Simulation summary

α-cristobalite SiO2(101) with 2.4 OSiMe3 and 2.4 OH per nm², band of the Si-C stretch of CH3 bonded to Si (one mode per cell) at the reacting site after the step O-H* + HfCl4 → O-HfCl3* + HCl, 1.6 nm² cell by rev-vdW-DF2 (remark: not checked against measurements; one of several forms of this termination; the product may have lower forms; less sure, as it couples to atoms that were held) -> infrared intensity (per cell, field normal to the surface) 0.0 km/mol